First-principles data

## silicon-I, substitutional Au atom neighboring a substitutional Al atom, charge -1, spin 1/2, about Cs symmetry, nucleus: Si with 3 Si at 2.34 to 2.37 Å and 1 Al at 2.43 Å, 4.49 Å from the atom with the most spin, mean of 2 alike
DD-PBE0 on HSE06 geometries results
remark: the isotropic part lacks core polarization
isotropic hyperfine constant a(²⁹Si): -14.5 MHz
axial component b of the ²⁹Si hyperfine tensor (A∥ = a + 2b): -3.65 MHz

## beta-silicon nitride, substitutional Pt impurity at the Si site, charge +1, spin 1/2, about Cs symmetry, nucleus: Si with 4 N at 1.72 to 1.75 Å, 2.98 Å from the atom with the most spin, mean of 2 alike
DD-PBE0 on HSE06 geometries results
remark: the isotropic part lacks core polarization
isotropic hyperfine constant a(²⁹Si): -6.06 MHz
axial component b of the ²⁹Si hyperfine tensor (A∥ = a + 2b): -0.83 MHz

## 4H-silicon carbide, vacant C site neighboring a substitutional F impurity at the C site, 4H polytype, charge +2, spin 1/2, on the quasi-cubic site of C and the quasi-cubic site of C, about C1 symmetry, nucleus: Si with 3 C at 1.86 to 1.91 Å and 1 Si at 2.60 Å, 3.2 Å from the atom with the most spin
r²SCAN on HSE06 geometries results
remark: the isotropic part lacks core polarization
isotropic hyperfine constant a(²⁹Si): -219 MHz
axial component b of the ²⁹Si hyperfine tensor (A∥ = a + 2b): -24.0 MHz

## alpha-quartz silicon dioxide, substitutional Cu impurity at the Si site, charge -2, spin 1/2, about C2 symmetry, nucleus: Si with 4 O at 1.59 to 1.62 Å, 5.94 Å from the atom with the most spin, mean of 2 alike
DD-PBE0 on HSE06 geometries results
remark: the isotropic part lacks core polarization
isotropic hyperfine constant a(²⁹Si): -0.37 MHz
axial component b of the ²⁹Si hyperfine tensor (A∥ = a + 2b): -0.10 MHz

## Si2N2O (Cmc21), Al on Si's site next to interstitial H, charge +1, spin 1/2, about C1 symmetry, nucleus: Si with 1 O at 1.61 Å and 3 N at 1.70 to 1.77 Å, 1.77 Å from the atom with the most spin
PBEsol on HSE06 geometries results
remark: the isotropic part lacks core polarization
isotropic hyperfine constant a(²⁹Si): 14.5 MHz
axial component b of the ²⁹Si hyperfine tensor (A∥ = a + 2b): 0.15 MHz

## zinc blende SiGe, H interstitial defect neighboring a substitutional B impurity at the Ge site, an ordered alloy, charge -1, spin 1/2, about C3v symmetry, nucleus: Si with 4 Ge at 2.40 to 2.41 Å, 6.79 Å from the atom with the most spin, mean of 3 alike
r²SCAN on HSE06 geometries results
remark: this charge is never the stable one; probably depends on the cell's size; rough, as it's sensitive to the k-mesh; the isotropic part lacks core polarization
isotropic hyperfine constant a(²⁹Si): -9.77 MHz
axial component b of the ²⁹Si hyperfine tensor (A∥ = a + 2b): -0.05 MHz